DFT results

WC gives iron monoboride (FeB) (Pnma) a calculated band gap E$_g$ of 0.00 eV. In experiments on it, the band gap is 0 eV (a metal, no gap).

DFT (LDA) gives the (111) surface of Hf6In2S (Fm-3m) (21.0 Å film) a vacuum work function of 4.24 eV.

r2SCAN+rVV10 predicts that Na substituting for In in corundum-type In2O3 (R-3c) (1 in 16) has a M$_{tot}$ per cell of 2 μ_B and a maximum atom-resolved spin moment of 0.278 μ_B.

DFT-r2SCAN predicts that the Hf$_2$CoNi$_6$(001) surface (C2/m) (17.8 Å thick film) has a nearest-neighbor distance averaged over all atoms of 2.443 Å, a distance between the top and bottom atomic planes of the slab of 16.06 Å and a min. internuclear distance of 2.322 Å.

DFT (LDA) gives Ta$_2$Ni$_3$PdAu$_2$ (C222) (remark: doubtful: it includes the strain energy of another functional's geometry) a ΔH$_{mix}$ relative to TaPd$_2$Au (I4/mmm) and TaNi$_2$Au (I4/mmm) of 30.21 meV per atom.

DFT-PBEsol predicts that neutral V$_{Mo}$ in TaNb$_6$MoC$_4$ (P3m1) (48-atom supercell, referenced to the pure elements) has a defect formation enthalpy ΔH$_f$ of 4.45 eV.

DFT-HSE06 gives the perovskite calcium metastannate(100) surface (8.5 Å thick film) a calculated band gap E$_g$ of 3.20 eV. When bulk CaSnO3 (perovskite, Pnma) is measured, the optical gap is 4.44 eV.

r2SCAN+SOC predicts that Ti$_{Hf}$ in CaHfIr (P4/nmm) (substitution level 1/8) has an energy of substitution of 0.17 eV.

DFT-HSE06 gives Ba$_2$Pt$_2$Ga$_2$SnPbGe$_2$ (C2) an electronic density of states near the Fermi level (within about 0.4 eV) of 0.299 states/eV per atom and a ΔH$_{mix}$ relative to BaPtGaSnGe (Aem2) and BaPtGaPbGe (Aem2) of 2.449 meV per atom.

DFT (LDA) predicts that a sheet of ZrSnSe$_4$ (Cmc2$_1$) (1 monolayer) has a m$_e$* of 0.52 mₑ.

DFT-HSE06 predicts that a neutral Co-on-Si antisite (site 2 of 3) in Ca2CoPt3Si4 (P-4m2) (30-atom cell) (remark: doubtful: the cells may be in different spin or electronic states, so their differences needn't come from the stated change) has an electronic density of states near the Fermi level (within about 0.4 eV) of 0.369 states/eV per atom, a spin polarisation in the vicinity of the Fermi level of -3.57 %, a M$_{tot}$ per cell of 7.858 μ_B and a maximum atom-resolved spin moment of 2.458 μ_B.

optB88-vdW predicts that Pt$_2$Ni$_3$GeSi$_3$ (Amm2) has an electronic density of states near the Fermi level (within about 0.4 eV) of 0.378 states/eV per atom.